Simulation summary

| crystal | space group | method | absorption cross section per unit volume of a small sphere in water from 400 to 700 nm [μm²/μm³] | absorption cross section per unit volume of a small sphere in water from 700 to 1350 nm [μm²/μm³] |
|---|---|---|---|---|
| Y<sub>3</sub>Rh<sub>3</sub>Ga | #63 | r²SCAN | 16 | 5.6 |
| Mg<sub>2</sub>RhAl<sub>6</sub> | #164 | r²SCAN | 11 | 3.3 |
| LaMg<sub>5</sub>P<sub>4</sub> | #164 | r²SCAN | 3.9 | 6.6 |
| LaMgPd<sub>2</sub>Al | #129 | r²SCAN | 29 | 5.1 |